Formula  Symmetry  Case  Functional  Remark  Overall reaction energy per atom removed [eV]
bulk CuBr  F-43m  etch reaction CuBr(s) + HCl(g) → CuCl(g) + HBr(g)  RPBE//r2SCAN+rVV10  only r2SCAN+rVV10 has a lab check's verdict  1.59
amorphous-phase HfOF<sub>2</sub>  -  reaction Hf* + 4 F* + 2 Hacac(g) → Hf vacancy + HfF2(acac)2(g) + 2 HF(g) at a top Hf atom (originally bonded to 6 F), simulation cell with a 1.39 nm² cross-section parallel to the surface  rev-vdW-DF2//r2SCAN+rVV10  r2SCAN+rVV10 missed its lab check on which materials etch; one site of one small amorphous model  1.90
6-fold site of α-AlF<sub>3</sub>(01-12)  -  reaction Al* + 3 F* + iPrOH(g) → Al vacancy + AlF2(OiPr)(g) + HF(g) at a top Al atom (originally bonded to 6 F), simulation cell with a 1.92 nm² cross-section parallel to the surface  ωB97M-V//r2SCAN+rVV10  r2SCAN+rVV10 missed its lab check on which materials etch  5.97
PdCl<sub>2</sub> (bulk)  Pnnm  etch reaction PdCl2(s) + 2 Hhfac(g) → Pd(hfac)2(g) + 2 HCl(g)  rev-vdW-DF2//r2SCAN+rVV10  only r2SCAN+rVV10 has a lab check's verdict  1.22
amorphous-phase ZrF<sub>4</sub>  -  reaction Zr* + 4 F* + 2 HBr(g) → Zr vacancy + ZrF2Br2(g) + 2 HF(g) at a top Zr atom (originally bonded to 6 F), simulation cell with a 1.39 nm² cross-section parallel to the surface  RPBE//r2SCAN+rVV10  r2SCAN+rVV10 missed its lab check on which materials etch; one site of one small amorphous model  1.80
CoCl<sub>2</sub>(10-14) with one added CoCl<sub>2</sub> unit  -  reaction Co* + 2 Cl* + H2(g) → CoHCl(g) + HCl(g) at the added Co atom (originally bonded to 4 Cl), simulation cell with a 1.49 nm² cross-section parallel to the surface  RPBE//r2SCAN+rVV10  r2SCAN+rVV10 missed its lab check on which materials etch; a structure isn't fully relaxed; its electronic state is in doubt  1.93
(110) ZnF<sub>2</sub> surface  -  reaction Zn* + 2 F* + NMe3(g) → Zn vacancy + ZnF2(NMe3)(g) at a top Zn atom (originally bonded to 5 F), simulation cell with a 1.65 nm² cross-section parallel to the surface  r2SCAN+rVV10  not checked against measurements  2.88
(110) MgF<sub>2</sub> surface  -  reaction Mg* + 2 F* + PEt3(g) → Mg vacancy + MgF2(PEt3)(g) at a top Mg atom (originally bonded to 5 F), simulation cell with a 1.58 nm² cross-section parallel to the surface  r2SCAN+rVV10  not checked against measurements  4.97
amorphous-phase GaF<sub>3</sub>  -  reaction Ga* + 3 F* + HCOOH(g) → Ga vacancy + GaF2(HCOO)(g) + HF(g) at a top Ga atom (originally bonded to 5 F), simulation cell with a 1.39 nm² cross-section parallel to the surface  HSE06-D3(BJ)//r2SCAN+rVV10  r2SCAN+rVV10 missed its lab check on which materials etch; one site of one small amorphous model  2.35
YF<sub>3</sub> (bulk)  Pnma  etch reaction YF3(s) + 3 HI(g) → YI3(g) + 3 HF(g)  RPBE//r2SCAN+rVV10  only r2SCAN+rVV10 has a lab check's verdict  3.10
ScF<sub>3</sub> (bulk)  Pm-3m  etch reaction ScF3(s) + H2O(g) → ScF2(OH)(g) + HF(g)  rev-vdW-DF2//r2SCAN+rVV10  only r2SCAN+rVV10 has a lab check's verdict  3.85
CrF3(01-12) at its fivefold site  -  reaction Cr* + 3 F* + SiCl4(g) → Cr vacancy + CrF2Cl(g) + SiFCl3(g) at a top Cr atom (originally bonded to 5 F), 1.27 nm² cell  r2SCAN+rVV10  this method missed its lab check on which materials etch; includes a rearrangement of the surface  5.55
Al<sub>2</sub>O<sub>3</sub> (bulk)  R-3c  etch reaction 1/2 Al2O3(s) + 3 HCl(g) + 2 NMe3(g) → AlCl3(NMe3)2(g) + 1.5 H2O(g)  RPBE//r2SCAN+rVV10  only r2SCAN+rVV10 has a lab check's verdict  -0.85
CoF2(110)  -  reaction Co* + 2 F* + Al(CH3)3(g) → Co vacancy + CoF(CH3)(g) + AlF(CH3)2(g) at a top Co atom (originally bonded to 5 F), 1.25 nm² cell  RPBE//r2SCAN+rVV10  r2SCAN+rVV10 missed its lab check on which materials etch; its electronic state is in doubt  1.26
(001) SnF<sub>4</sub> surface  -  reaction Sn* + 4 F* + 2 HI(g) → Sn vacancy + SnF2I2(g) + 2 HF(g) at a top Sn atom (originally bonded to 6 F), simulation cell with a 1.65 nm² cross-section parallel to the surface  r2SCAN+rVV10  this method missed its lab check on which materials etch  3.18
SrF<sub>2</sub> (bulk)  Fm-3m  etch reaction SrF2(s) + CO(g) → SrF2(CO)(g)  RPBE//r2SCAN+rVV10  only r2SCAN+rVV10 has a lab check's verdict  3.09